First-principles data

| Crystal | Space group | Method | Remark | Result |
|---|---|---|---|---|
| Ca2CuGe3 | P6/mmm | r²SCAN | - | electrons per atom (filled shells, Cu 3d) 9.8; band centre from the Fermi level (filled shells, Cu 3d) -3.59 eV; electrons per atom (filled shells, Ge 4s) 1.5; band centre from the Fermi level (filled shells, Ge 4s) -9.11 eV; electrons per atom (filled shells, Ge 4p) 3.5; band centre from the Fermi level (filled shells, Ge 4p) -3.05 eV |
| K3Cu8Te2S4 | C2/m | r²SCAN | metallic, and in good metals electrons carry most of the heat | bulk over shear modulus 2.09; longitudinal sound speed 3.75 km/s; transverse sound speed 2.03 km/s; mean sound speed 2.26 km/s; Debye temperature 249 K; minimum lattice thermal conductivity 0.59 W/(m K) |